Calculated properties

Cd$_{2}$Zn$_{5}$S$_{7}$ (space group #160), neutral Cd vacancy defect (site 1 of 2), 42-site supercell by r²SCAN → average outward movement of the atoms coordinating the defect site -0.213 Å, largest host-atom relaxation distance 0.258 Å
CdZn2Te3 (space group Cmc21), (100) surface, 19.7 Å film by PET-OMat-S (machine-learned potential) → E$_{surf}$ 0.18 J/m^2
CoTeO$_{3}$ (cobalt tellurite) (space group #62), (0 0 1)-oriented surface, thickness t = 5.3 Å by HSE06 (remark: not the ground state) → calculated band-gap energy 3.38 eV
calcium metasilicate-walstromite, Cu at the Ca position (site 3 of 3), 1 of 6 replaced by HSE06 (remark: doubtful) → calculated largest gap near E$_{F}$ 3.888 eV
tetragonal yttrium fluorosulfide(1 0 0) surface, thickness t = 20.5 Å by r²SCAN+D3(BJ)+SOC → ionization potential (IP) 5.80 eV
Al4GaInN2P4 (space group Cm, no. 8) by HSE06 → Hill shear modulus 59.07 GPa, E$_{Hill}$ 149.9 GPa, mixing energy relative to InAl$_{2}$NP$_{2}$ and GaAl$_{2}$NP$_{2}$ in the Imm2 structure 0.667 meV atom⁻¹, Poisson's ratio (Voigt–Reuss–Hill average) 0.269, empirical Vickers hardness estimate 8.919 GPa, v$_{L}$ (polycrystal) 7.280 km s⁻¹
Au$_{4}$In$_{4}$Sn$_{3}$Sb (space group #1), neutral Au vacancy defect (next to 5 In and 3 Sn), 36-site supercell by PBEsol → DOS within ~0.4 eV of E$_{F}$ 0.404 states/eV per atom
Na$_{4}$InBr$_{5}$(1 0 0) surface (space group #87), thickness t = 14.4 Å by HISS+SOC → ionization potential (IP) 4.81 eV